Calculated properties

Q: What does transition-state theory on HSE06-D3(BJ)//r2SCAN+rVV10 give for the reaction Sn-O-H* + ZrCl4 → Sn-O-ZrCl3* + HCl (next cycle's ligand exchange; following O-H* + SnCl4 → O-SnCl3* + HCl and then O-SnCl3* + H2O → O-SnCl2(OH)* + HCl and then O-SnCl2(OH)* + H2O → O-SnCl(OH)2* + HCl and then O-SnCl(OH)2* + H2O → O-Sn(OH)3* + HCl; the grafted Sn is bonded to one O and one OH of the surface) on α-cristobalite SiO2(101) slab with 4.9 single Si–OH groups per square nanometer of surface (simulation cell of area 1.63 nm²) (remark: r2SCAN+rVV10 missed its lab check on barriers; a lower path may exist; the products lie above the transition state; the starting surface has a lower form)?
A: The log_10 k(100 °C) for barrier crossing by the adsorbed reactant (k in s⁻¹) is 0.3, the log_10 k(200 °C) for barrier crossing by the adsorbed reactant (k in s⁻¹) is 3.0, the log_10 k(300 °C) for barrier crossing by the adsorbed reactant (k in s⁻¹) is 4.9 and the log_10 k(400 °C) for barrier crossing by the adsorbed reactant (k in s⁻¹) is 6.2.

Q: What does r2SCAN ΔSCF give for an O atom (neighbours Ga at 1.87 Å (which has 4 O), Ga at 1.87 Å (4 O), Zn at 1.92 Å (4 O); 3.9 Å from the defect) at an O vacancy (charge 0; the missing O was bonded to 3 Ga; nearest metals Ga at 1.4 Å, Ga at 2.2 Å, Ga at 2.8 Å, Zn at 3.3 Å and Ga at 3.3 Å) in amorphous gallium-zinc oxide (2:1 Ga:Zn) (remark: not checked against measurements; a learned potential made the glass)?
A: The O 1s BE shift vs. mean O BE of the defect-free film is 0.68 eV.

Task: estimate the DFT (r2SCAN) result for a Zn atom (bonded to 4 O; 2.53 Å from the defect) at an O vacancy (charge +2; the missing O was bonded to 5 Zn; nearest metals Zn at 2.0 Å, Zn at 2.1 Å, Zn at 2.1 Å, Zn at 2.5 Å and Zn at 2.5 Å) in amorphous indium-zinc oxide (1:2 In:Zn) (remark: such values missed their lab check; a learned potential made the glass; includes a lasting rearrangement of the glass; the sign means little, as η is near 1).
Answer: ⁶⁷Zn NQCC (C_Q) 30.1 MHz and asymmetry parameter of the nuclear quadrupole interaction 0.96

Task: estimate the HSE06 (relaxed in HSE06) result for chlorine substituting for oxygen in amorphous InGaZnO4 with a low density of 4.75 g/cm³ (O site with Ga–O = 1.83 Å, Zn–O = 2.00 Å and In–O = 2.06 Å before defect formation) (remark: a learned potential made the glass; not checked against measurements; one site in one model).
Answer: Fermi level, counted upwards from the conduction band minimum, at which the ion takes two electrons and parts into a neutral O vacancy and a distant ion (charge +1) -0.02 eV

Q: What does r2SCAN+rVV10//rev-vdW-DF2 give for AlH(CH3)2 adsorbed on Al-terminated RuAl(100) precovered with 1.9 PF3 per nm² (1.07 nm² cell) (remark: the same calculation in rev-vdW-DF2 missed its lab check on clean surfaces; it may split as it lands)?
A: The adsorbate binding energy (negative = attractive) is -2.41 eV and the shift in adsorption energy vs. the clean surface (positive if weaker) is -0.17 eV.

Task: estimate the r2SCAN-D4/SMD//B3LYP-D4 with 12 explicit outer waters result for the reaction of [Hf(C2H3O2)(OH)(H2O)4]²⁺ with C2H4O2 in water to give [Hf(C2H3O2)2(H2O)4]²⁺ and H2O (ligand, in any protonation state: acetate) (remark: not checked against measurements, and ωB97M-V/SMD's mean absolute error on binding constants is 2.5 log units).
Answer: log10(Keq) at T = 25 °C 3.8

Q: What does optB88-vdW//rev-vdW-DF2 give for the reaction MoO2Cl2* + H* -> MoO2Cl* + HCl* on silicon-terminated Mo3Si(110) precovered with 14.8 H/nm² (A = 1.35 nm²) (remark: the same calculation in rev-vdW-DF2 missed its lab check on clean surfaces' barriers; the layer rearranges into a higher form than its reference, and a lower one may exist)?
A: The coverage-induced shift of the transition-state energy from its clean-surface value, both relative to the gas phase is 0.48 eV.

Task: estimate the binary-encounter-Bethe (BEB) theory on G0W0 levels//ωB97X-D3(BJ) result for gaseous S(NEt2)2 (name: bis(diethylamido)sulfur) (remark: not checked against measurements).
Answer: electron energy at the peak of the ionisation cross section 72 eV